Formula & Space group & System & Method & Remark & Mean electron mass [electron masses] \\
\hline
In2S3 (diindium trisulfide) & R-3c, rhombohedral & - & r2SCAN & - & 0.10 \\
C8H9N3O2Se2 & P-1, triclinic & - & r2SCAN & doubtful & 7.04 \\
Ga2AlP3 & Cm & +2% biaxial strain in the (010) plane, other dimensions held & WC & - & 0.28 \\
SnS2 (stannic sulfide) & Fd-3m, cubic & [001]–[110] shear strain: +1.2% & HSE06 & - & 0.42 \\
CsRb2BiO4 & I-42m & - & vdW-DF-cx & - & 0.69 \\
SiBr4 (silicon(IV) bromide) & C2/c, monoclinic & P = 8 GPa & mBEEF & - & 1.21 \\
ordered Al2S0.5Se2.5 & C2/m, monoclinic & - & r2SCAN-L & - & 0.22 \\
CsSbF4 (cesium tetrafluoroantimonate) & C2, monoclinic & lattice parameters set to CsAsF4 values & SCAN & - & 1.20 \\